Simulation summary

Within r2SCAN+rVV10, the (001) surface of tetragonal Mg$_4$Sn$_{11}$Te$_{16}$ [P4/mmm] is found to have a specific surface energy of 0.33 J m⁻². Within r2SCAN+rVV10, the (0001) surface of KBa4Sr3Bi3Te3 [R3] (remark: may be polar) is found to have a specific surface energy of 0.65 J m⁻². Within r2SCAN meta-GGA, the (110) surface of monoclinic Li$_7$CuHf$_4$O$_{12}$ [P2] is found to have a specific surface energy of 0.96 J m⁻². Within r2SCAN meta-GGA, the (111) surface of B20 RuGe (remark: may be polar) is found to have a specific surface energy of 1.94 J m⁻². Within r2SCAN meta-GGA, the (114) surface of TbY2Ni6B6C3 [I4/mmm] (no spin) is found to have a specific surface energy of 1.78 J m⁻². The (100) surface of cubic WC (tungsten carbide) [Pm$\bar{3}$m] was studied in r2SCAN meta-GGA, where its specific surface energy equals 0.75 J m⁻². Experimentally, WC (P-6m2) has a mean surface energy of 2.8 J/m². The (103) surface of tetragonal Sr$_3$Nb$_2$O$_7$ [I4/mmm] was studied in r2SCAN+rVV10, where its specific surface energy equals 1.31 J m⁻². The (110) surface of tetragonal Ta$_5$Mo$_2$C$_5$ [I4/mmm] was studied in r2SCAN meta-GGA, where its specific surface energy equals 2.03 J m⁻². Within r2SCAN meta-GGA, the (110) surface of tetragonal Sc$_3$As$_2$Te [I4/mmm] is found to have a specific surface energy of 0.51 J m⁻². The (001) surface of monoclinic KHgB$_2$CN [Cm] was studied in r2SCAN+rVV10, where its specific surface energy equals 0.32 J m⁻². Within r2SCAN meta-GGA, the (010) surface of orthorhombic Ba$_2$Ag$_2$O$_5$ [Pbam] is found to have a specific surface energy of 0.68 J m⁻². Within r2SCAN meta-GGA, the (210) surface of cubic Zn$_4$TeO$_7$ [F$\bar{4}$3m] (remark: may be polar) is found to have a specific surface energy of 1.00 J m⁻².